DFT results

formula & space group & method & computed band gap [eV] & experimental value \\
\hline
β-calcium tetraborate & - & HSE06 & 8.6 & - \\
Rb3Ba4AgHf2Zr2Nb4O24 & Cmm2 & HSE06 & 3.7 & - \\
Zn$_3$AsP & I4$_1$/acd, tetragonal & HSE06 & 1.2 & - \\
Ag$_2$ZnSiO$_4$ & P2$_1$/c, monoclinic & HSE06 & 2.1 & - \\
MnSn(BO$_3$)$_2$ & R$\bar{3}$, rhombohedral & r²SCAN+U & 3.1 & - \\
ordered Mg$_{0.75}$Zn$_{0.25}$S & P$\bar{4}$3m, cubic & DD-r²SCANH with spin-orbit coupling & 5.1 & - \\
BaGe$_3$ & P6$_3$/mmc, hexagonal & r²SCAN & 0.0 & band gap = 0 eV (P63/mmc, a metal, no gap) \\
TiTa$_3$O$_6$ & R$\bar{3}$, rhombohedral & r²SCAN+U & 0.7 & - \\
rhombohedral barium titanium oxide & R3m, rhombohedral & PBEsol & 2.3 & BaTiO3 (P4mm): band gap = 3.2 eV (undoped) \\
MnPtAs & F$\bar{4}$3m, cubic & r²SCAN & 0.0 & - \\
SiS$_2$ (silicon(IV) sulfide) & P4$_2$/mcm, tetragonal & HSE06 & 4.2 & - \\
Na$_5$LiB$_6$O$_{12}$ & C2, monoclinic & HSE06 & 6.0 & - \\